First-principles data

near-interface H interstitial in the nitrided SiO2/4H-SiC(11-20) stack, 0.2 Å into the 4H-SiC from interface 1, bonded to 1 N at charge +1, bonded to 1 Si at charge -1 by HSE06 (remark: one site in one model; this method missed its lab check) => transition level above valence band of 4H-SiC (+1/-1) 2.63 eV, transition level below conduction band of 4H-SiC (+1/-1) 0.50 eV, transition level above valence band of amorphous SiO2 (+1/-1) 5.17 eV, transition level below conduction band of amorphous SiO2 (+1/-1) 2.31 eV
Si vacancy near the interface of an Al2O3 layer on 4H-SiC(0001), Al2O3/4H-SiC(0001) (Si face) interface 1, site in the 4H-SiC 3.3 Å from the interface, 4 C neighbours by HSE06 (remark: one site in one model; the defect moves or rebonds away from this site; this method missed its lab check) => transition level above valence band of 4H-SiC (+2/+1) 1.39 eV, transition level below conduction band of 4H-SiC (+2/+1) 1.75 eV, transition level above valence band of amorphous Al2O3 (+2/+1) 2.93 eV, transition level below conduction band of amorphous Al2O3 (+2/+1) 2.50 eV, transition level above valence band of 4H-SiC (+1/-1) 2.11 eV, transition level below conduction band of 4H-SiC (+1/-1) 1.03 eV